First-principles data

formula, system, theory, remark, result
an adlayer of SiH on Ru(0001), 1.02 nm² cell, rev-vdW-DF2, -, "adlayer formation energy per adsorbate at 1.0/nm², with gaseous SiH₄ and H₂ as reference states -1.64 eV; adlayer formation energy per adsorbate at 5.9/nm², with gaseous SiH₄ and H₂ as reference states -1.80 eV; adlayer formation energy per adsorbate at 7.9/nm², with gaseous SiH₄ and H₂ as reference states -1.77 eV; adlayer formation energy per adsorbate at 9.8/nm², with gaseous SiH₄ and H₂ as reference states -1.74 eV; adlayer formation energy per adsorbate at 11.8/nm², with gaseous SiH₄ and H₂ as reference states -1.63 eV; adlayer formation energy per adsorbate at 13.8/nm², with gaseous SiH₄ and H₂ as reference states -1.35 eV"
overlayer of CH on the N-terminated (101̄1) surface of ε-TaN, 1.12 nm² surface supercell, optB88-vdW//rev-vdW-DF2, not checked against measurements, "adlayer formation energy per adsorbate at 0.9/nm², with gaseous CH₄ and H₂ as reference states 0.18 eV; adlayer formation energy per adsorbate at 3.6/nm², with gaseous CH₄ and H₂ as reference states 0.21 eV; adlayer formation energy per adsorbate at 4.5/nm², with gaseous CH₄ and H₂ as reference states 0.63 eV; adlayer formation energy per adsorbate at 5.4/nm², with gaseous CH₄ and H₂ as reference states 0.95 eV; adlayer formation energy per adsorbate at 7.1/nm², with gaseous CH₄ and H₂ as reference states 1.33 eV; adlayer formation energy per adsorbate at 8.9/nm², with gaseous CH₄ and H₂ as reference states 1.58 eV"
C adlayer on the Si-terminated C54 TiSi₂(111) surface, 1.36 nm² surface supercell, rev-vdW-DF2, not checked against measurements; the surface itself rearranges; at best metastable in rev-vdW-DF2; lies above a mixture of thinner and denser layers in rev-vdW-DF2, "adlayer formation energy per adsorbate at 11.0/nm², with gaseous CH₄ and H₂ as reference states 2.06 eV"
Si-terminated hexagonal MoSi₂(101̄1) surface with a layer of adsorbed Mo atoms, 1.07 nm² surface supercell, rev-vdW-DF2, not checked against measurements, "adlayer formation energy per adsorbate at 0.9/nm², with bulk Mo as the reference state 1.08 eV"
CN overlayer on NiSi(111) with both Ni and Si exposed, 1.16 nm² surface supercell, RPBE//rev-vdW-DF2, not checked against measurements, "average formation energy per adsorbate at a coverage of 0.9 nm⁻², relative to gas-phase CH₄, NH₃ and H₂ 2.80 eV; average formation energy per adsorbate at a coverage of 3.5 nm⁻², relative to gas-phase CH₄, NH₃ and H₂ 2.72 eV; average formation energy per adsorbate at a coverage of 5.2 nm⁻², relative to gas-phase CH₄, NH₃ and H₂ 2.81 eV; average formation energy per adsorbate at a coverage of 6.0 nm⁻², relative to gas-phase CH₄, NH₃ and H₂ 2.92 eV; average formation energy per adsorbate at a coverage of 6.9 nm⁻², relative to gas-phase CH₄, NH₃ and H₂ 3.01 eV"
layer of adsorbed NH on aluminum-terminated NiAl (100), 1.0 nm² surface supercell, rev-vdW-DF2, "not checked against measurements; the surface itself rearranges; lies above a mixture of thinner and denser layers in rev-vdW-DF2; may be far too high, as forms that rebuild the surface were set aside", "adlayer formation energy per adsorbate at 10.0/nm², with gaseous NH₃ and H₂ as reference states -1.08 eV"
"pentane-2,4-dionate on the Mo(321) surface", "1.11 nm² cell, acac: acetylacetonate", r2SCAN+rVV10//rev-vdW-DF2, "not checked against measurements; a forced packing, past saturation", "average formation energy per adsorbate at a coverage of 4.5 nm⁻², relative to gas-phase CH₄, H₂O and H₂ 3.81 eV"
θ-CuAl₂(001) slab with Al termination and a CH₃CH(CH₂)CH₃ adsorbate layer, 1.46 nm² surface supercell, rev-vdW-DF2, not checked against measurements; the surface itself rearranges, "adlayer formation energy per adsorbate at 3.4/nm², with gaseous CH₄ and H₂ as reference states 1.89 eV; adlayer formation energy per adsorbate at 4.1/nm², with gaseous CH₄ and H₂ as reference states 1.88 eV; adlayer formation energy per adsorbate at 4.8/nm², with gaseous CH₄ and H₂ as reference states 2.09 eV; adlayer formation energy per adsorbate at 5.5/nm², with gaseous CH₄ and H₂ as reference states 2.33 eV"
an adlayer of NH on W(110), 1.14 nm² cell, r2SCAN+rVV10//rev-vdW-DF2, -, "adlayer formation energy per adsorbate at 0.9/nm², with gaseous NH₃ and H₂ as reference states -1.72 eV; adlayer formation energy per adsorbate at 3.5/nm², with gaseous NH₃ and H₂ as reference states -1.72 eV; adlayer formation energy per adsorbate at 5.3/nm², with gaseous NH₃ and H₂ as reference states -1.70 eV; adlayer formation energy per adsorbate at 7.0/nm², with gaseous NH₃ and H₂ as reference states -1.63 eV; adlayer formation energy per adsorbate at 8.8/nm², with gaseous NH₃ and H₂ as reference states -1.59 eV; adlayer formation energy per adsorbate at 10.5/nm², with gaseous NH₃ and H₂ as reference states -1.51 eV"
atomic hydrogen adsorbed as a layer on Rh(111), 1.01 nm² surface supercell, r2SCAN+rVV10//rev-vdW-DF2, the slab's lower magnetic state isn't used, "mean reaction energy per adsorbate for forming the adlayer from H₂(g), at 1.0 nm⁻² -0.64 eV; mean reaction energy per adsorbate for forming the adlayer from H₂(g), at 4.0 nm⁻² -0.64 eV; mean reaction energy per adsorbate for forming the adlayer from H₂(g), at 6.0 nm⁻² -0.63 eV; mean reaction energy per adsorbate for forming the adlayer from H₂(g), at 7.9 nm⁻² -0.63 eV; mean reaction energy per adsorbate for forming the adlayer from H₂(g), at 9.9 nm⁻² -0.62 eV; mean reaction energy per adsorbate for forming the adlayer from H₂(g), at 11.9 nm⁻² -0.62 eV"
layer of adsorbed (CH₃)₃CN on silicon-terminated Mo₅Si₃ (110), 1.68 nm² surface supercell, r2SCAN+rVV10//rev-vdW-DF2, "not checked against measurements; the surface itself rearranges; at best metastable in rev-vdW-DF2; a forced packing, past saturation", "average formation energy per adsorbate at a coverage of 5.4 nm⁻², relative to gas-phase CH₄, NH₃ and H₂ 3.84 eV"
EtCp/Ir(111), 1.61 nm² surface supercell, optB88-vdW//rev-vdW-DF2, "not checked against measurements; a forced packing, past saturation", "adlayer formation energy per adsorbate at 4.3/nm², with gaseous CH₄ and H₂ as reference states 6.34 eV"